Calculated properties

Formula  Space group  Functional  Remark  Formation energy referenced to the Amm2 phases of Si4CGe3 and Sn4CGe3 [meV per atom]
SnSi3CGe3  Pm  DFT-PBEsol  doubtful: the cell and its end members may not have kept one structure  18.78